Calculated properties

1. rhombohedral Co3NiIr4As24 (R-3): r2SCAN formation energy -0.4 eV per atom
2. hexagonal GdTa7O19 (P-6c2): r2SCAN bulk modulus K 202 GPa
3. monoclinic In3AsSe3 (Cm): HSEsol calculated minimum direct energy gap 0.87 eV, crystal density 5.38 g/cm3, energy above the convex hull of competing phases 16 meV atom⁻¹
4. tetragonal Al4BiSb3(312) slab (I-42m): r²SCAN+rVV10 surface energy per unit area 0.8 J/m2
5. monoclinic AlTaO4(001) slab (C2/m), slab: large: the study of adsorption in HSE06 (starting from r²SCAN's structures) adsorption energy E_ads of OH calculated with the HSE06 hybrid functional 1.86 eV
6. monoclinic SrCu2O2 (C2/m): r2SCAN crystal density 4.94 g/cm3, energy above the convex hull of competing phases 102 meV atom⁻¹, cohesive energy of the solid 4.50 eV per atom; vs experiment: SrCu2O2 (I41/amd): density 5.54 g/cm³ (single crystal, X-ray density, X-ray diffraction)
7. orthorhombic RuPdSi2 (Pmma): PBEsol crystal density 8.39 g/cm3, energy above the convex hull of competing phases 229 meV atom⁻¹, density of states at the Fermi level 0.29 per eV per atom
8. BiNb3O10 (Fddd): r2SCAN formation energy -2.2 eV per atom